{"formula": "AgBrCl", "case": "sheet", "xc": "DFT (r2SCAN)", "density of states N(E) averaged over approximately EF ± 0.4 eV [states/eV per atom]": 0.773}
{"formula": "CuBa2O4", "sg": "#69", "xc": "MACE-MPA-0 (machine-learned potential)", "mean atomic volume [Å³/atom]": 15}
{"formula": "WVGe4(110) surface", "sg": "#123", "case": "thickness t = 4.6 Å", "xc": "hybrid DFT (HSE06)", "remark": "doubtful: it includes the strain energy of another functional's geometry", "surface energy γ [J/m^2]": 1.7}
{"formula": "SrRbCl3(100) surface", "sg": "#62", "case": "thickness t = 7.9 Å", "xc": "HISS", "EA [eV]": 1.8}